## Li2InAl (space group R-3m, #166), (01-15) slab
r2SCAN results
surface energy γ: 0.7 J m-2

## LaSbTe (space group P21/m)
optB86b-vdW results
crystallographic density D_x: 6.96 g/cm3
energy relative to competing phases: -88 meV atom⁻¹
electronic DOS g(E_F): 0.15 per eV per atom

## InGa4S5 (space group Pnnm), (010) surface
r2SCAN+rVV10 results
surface energy γ: 0.5 J m-2

## Ag4MoO5 (space group I-4, #82)
r2SCAN+U results
net magnetic moment μ: 0.0 μB per atom